Simulation summary

Crystal  Space group  System  Method  Remark  Result
AgCo  P-6m2, no. 187  (11-20) slab, 5.4-Å-thick slab  DFT-PBE  -  density of electronic states g(E) within roughly 0.2 eV on either side of the Fermi level 1.248 states/eV per atom; spin polarization near the Fermi level -72.19 %; largest single-site spin moment (m_max) 1.829 Bohr magnetons
Mg4Ag5Cd  P4/mmm  -  r²SCAN+rVV10  -  density of electronic states g(E) within roughly 0.2 eV on either side of the Fermi level 0.268 states/eV per atom
CoNiSi4  P4/mmm, no. 123  (101) slab, 9.2-Å-thick slab  DFT (LDA)  -  density of electronic states g(E) within roughly 0.2 eV on either side of the Fermi level 0.225 states/eV per atom
Li2Mg  Cmcm, no. 63  (100) slab, 12.2-Å-thick slab  PBE+D3(BJ)  -  density of electronic states g(E) within roughly 0.2 eV on either side of the Fermi level 0.574 states/eV per atom
B2 CoAl  Pm-3m  (110) surface, 8.1 Å film  DFT-PBE  -  density of electronic states g(E) within roughly 0.2 eV on either side of the Fermi level 0.744 states/eV per atom
CoNiAs2  P-3m1  -  DFT-PBEsol  -  density of electronic states g(E) within roughly 0.2 eV on either side of the Fermi level 0.696 states/eV per atom; average Fermi velocity 4.414 10⁵ m/s
yttrium nickel borocarbide  I4/mmm, no. 139  (100) slab, 5.3-Å-thick slab  DFT (LDA)  -  density of electronic states g(E) within roughly 0.2 eV on either side of the Fermi level 0.488 states/eV per atom
NbW  P2_1/m, no. 11  (001) slab, 10.6-Å-thick slab  DFT-PBE  -  density of electronic states g(E) within roughly 0.2 eV on either side of the Fermi level 0.918 states/eV per atom
aluminum arsenide  -  (001)-oriented film, roughly 8 Å in thickness, outermost Al sites occupied by In  optB88-vdW  -  density of electronic states g(E) within roughly 0.2 eV on either side of the Fermi level 0.432 states/eV per atom
HfZrC2  R-3m  (10-10) surface, 4.7 Å film  DFT-PBEsol  -  density of electronic states g(E) within roughly 0.2 eV on either side of the Fermi level 0.852 states/eV per atom
Ag2PdSn  Pmmn, no. 59  (100) slab, 4.6-Å-thick slab  DFT-PBE  -  density of electronic states g(E) within roughly 0.2 eV on either side of the Fermi level 0.540 states/eV per atom
theta-tantalum nitride  -  (11-20) slab, 8.8-Å-thick slab  DFT-PBE  -  density of electronic states g(E) within roughly 0.2 eV on either side of the Fermi level 0.500 states/eV per atom
B31 nickel monosilicide  -  (001) slab, 11.0-Å-thick slab  DFT-r2SCAN  -  density of electronic states g(E) within roughly 0.2 eV on either side of the Fermi level 0.358 states/eV per atom
orthorhombic platinum silicide  -  (001) slab, 12.0-Å-thick slab  DFT-PBE  -  density of electronic states g(E) within roughly 0.2 eV on either side of the Fermi level 0.329 states/eV per atom
cadmium  I4/mmm, no. 139  (001) slab, 10.1-Å-thick slab  DFT-r2SCAN  doubtful  density of electronic states g(E) within roughly 0.2 eV on either side of the Fermi level 0.485 states/eV per atom
monoclinic copper(II) fluoride  -  -  RPBE  -  density of electronic states g(E) within roughly 0.2 eV on either side of the Fermi level 0.685 states/eV per atom
Pb2CGe  P63mc  -  DFT-PBEsol  -  density of electronic states g(E) within roughly 0.2 eV on either side of the Fermi level 0.390 states/eV per atom
RuCo  P2/m  (001) surface, 6.4 Å film  PW91  -  density of electronic states g(E) within roughly 0.2 eV on either side of the Fermi level 1.584 states/eV per atom; spin polarization near the Fermi level -21.03 %; largest single-site spin moment (m_max) 1.435 Bohr magnetons
Ga  -  (0001) film, about 12 Å thick, with In for the outermost Ga  r²SCAN+D4  doubtful  density of electronic states g(E) within roughly 0.2 eV on either side of the Fermi level 0.524 states/eV per atom
Au2Nb3  I4/mmm, no. 139  (001) slab, 22.7-Å-thick slab  DFT-PBEsol  -  density of electronic states g(E) within roughly 0.2 eV on either side of the Fermi level 0.777 states/eV per atom
TaC  P63/mmc  (11-20) surface, 5.6 Å film  DFT-PBE  -  density of electronic states g(E) within roughly 0.2 eV on either side of the Fermi level 0.414 states/eV per atom
MnP-type palladium monosilicide  -  (100) slab, 11.1-Å-thick slab  DFT-PBE  -  density of electronic states g(E) within roughly 0.2 eV on either side of the Fermi level 0.370 states/eV per atom
AlCu  R-3m  -  DFT-PBE  -  density of electronic states g(E) within roughly 0.2 eV on either side of the Fermi level 0.310 states/eV per atom; average Fermi velocity 9.517 10⁵ m/s
GeNi2Y2  -  (100)-oriented film, thickness t ≈ 8 Å (ordered-cell indices), Cu substitution at the outermost Ni sites  DFT-r2SCAN  -  density of electronic states g(E) within roughly 0.2 eV on either side of the Fermi level 0.690 states/eV per atom
GaNiTi  P-62m, no. 189  (10-10) slab, 17.4-Å-thick slab  DFT-r2SCAN  -  density of electronic states g(E) within roughly 0.2 eV on either side of the Fermi level 0.667 states/eV per atom
MoSeTe  P2_1/m, no. 11  freestanding sheet, 2-layer  PBE+D3(BJ)  -  density of electronic states g(E) within roughly 0.2 eV on either side of the Fermi level 0.333 states/eV per atom
Hf2TaC3  I4/mmm  (001) surface, 20.6 Å film  DFT-PBEsol  -  density of electronic states g(E) within roughly 0.2 eV on either side of the Fermi level 0.208 states/eV per atom
AuHf2  I4/mmm, no. 139  (001) slab, 11.5-Å-thick slab  DFT (LDA)  -  density of electronic states g(E) within roughly 0.2 eV on either side of the Fermi level 1.380 states/eV per atom
Mn3Sn  P6_3/mmc, no. 194  (0001) slab, 8.5-Å-thick slab  r²SCAN+rVV10  -  density of electronic states g(E) within roughly 0.2 eV on either side of the Fermi level 0.923 states/eV per atom; spin polarization near the Fermi level -37.52 %; largest single-site spin moment (m_max) 3.515 Bohr magnetons
η-AuSn4  Ccce, no. 68  -  DFT-r2SCAN  -  density of electronic states g(E) within roughly 0.2 eV on either side of the Fermi level 0.401 states/eV per atom
CoSi2  -  (111) film, about 12 Å thick, with W for the outermost Si  DFT-PBEsol  -  density of electronic states g(E) within roughly 0.2 eV on either side of the Fermi level 0.513 states/eV per atom; spin polarization near the Fermi level 29.10 %; largest single-site spin moment (m_max) 0.186 Bohr magnetons
Ge  P63/mmc  (10-10) surface, 10.3 Å film  vdW-DF2  doubtful: the cells may differ in a second way, such as a distortion that only some of them made, so their differences needn't come from the stated change  density of electronic states g(E) within roughly 0.2 eV on either side of the Fermi level 0.360 states/eV per atom